Calculated properties

pristine rutile TiO2(110), surface Ti atom (bonded to 5 O, and to O of the adsorbate; 1.3 Å below the adsorbate-free surface's top heavy atom; one of 2 alike) beside reacted hexafluoroacetylacetone (enol) (split into C5HF6O2 (on Ti) and H (on O)), coverage 0.87 × 10¹⁴ cm⁻² | r²SCAN+rVV10 (remark: other products may be lower) | smallest bond length d(Ti–O): 1.93 angstrom | distance from Ti to its farthest bonded O neighbor: 1.96 angstrom | d(Ti–O_ads): 2.04 angstrom